In_ad on free-standing ML 2H-WSe2 by dielectric-dependent range-separated hybrid r²SCAN (remark: a charge is only barely stable) → most stable charge with Fermi level in mid gap 1 e, highest stable charge 1 e, lowest stable charge -1 e
an adatom of F on free-standing monolayer 2H-MoS2 by HSE → most stable charge with Fermi level in mid gap 0.00 e, highest stable charge 1 e, lowest stable charge -1 e
in-plane S divacancy in free-standing monolayer 2H-WS2 by dielectric-dependent range-separated hybrid r²SCAN → most stable charge with Fermi level in mid gap 0.00 e, highest stable charge 0.00 e, lowest stable charge -1 e